amorphous SiO2 with 4.1 OH/nm², reaction C5H9O2* + H* → tBuCOOH at a full inhibitor layer of pivalic acid (bound by tBuCOOH + OH* → C5H9O2* + H2O; 2.8 per nm²), cell footprint 1.45 nm²; transition-state theory on r²SCAN+rVV10 (remark: this method missed its lab check on layers' densities and losses; one patch of a glass that a learned potential made; the slab has a lower form; with estimated vibrations); activation energy from the local Arrhenius slope for gaseous product desorption at 250 °C: 0.73 eV; log10 A (s⁻¹) for desorption of the gaseous product at 250 °C: 16.9; decadic logarithm of the rate constant for release of the gaseous product from the surface in s⁻¹ at 250 °C: 9.9